sapphire (aluminum oxide), point defect Mo_Al, charge -1, spin 1, about C3 symmetry, nucleus: Al with 6 O at 1.88 to 2.00 Å, 2.53 Å from the atom with the most spin
functional: HSE06
remark: the isotropic part lacks core polarization
isotropic ²⁷Al hyperfine coupling a: -10.4 MHz
axial ²⁷Al hyperfine coupling b (A∥ = a + 2b): 0.37 MHz

aluminum nitride, Hf_Al-Zn_Al associate, charge +1, spin 1/2, about Cs symmetry, nucleus: Al with 4 N at 1.89 to 1.90 Å, 2.89 Å from the atom with the most spin
functional: DD-PBE0 on HSE06 geometries
remark: the isotropic part lacks core polarization
isotropic ²⁷Al hyperfine coupling a: 7.07 MHz
axial ²⁷Al hyperfine coupling b (A∥ = a + 2b): 0.41 MHz